Computed values

Q: What does r2SCAN+rVV10 give for PtRhTe6 (space group R-3)?
A: The ρλ along the worst axis is 28.3 ×10⁻¹⁶ Ω m².

Q: What does r²SCAN give for PSiY2 (space group Cmcm)?
A: The ρλ along the worst axis is 49.6 ×10⁻¹⁶ Ω m².

Task: estimate the r²SCAN result for Sc7GeS5 (space group Cmcm).
Answer: ρλ along the worst axis 34.1 ×10⁻¹⁶ Ω m²

Task: estimate the r2SCAN+rVV10 result for FeMo2Te4 (space group P1).
Answer: ρλ along the worst axis 256 ×10⁻¹⁶ Ω m² and current spin polarization 26 %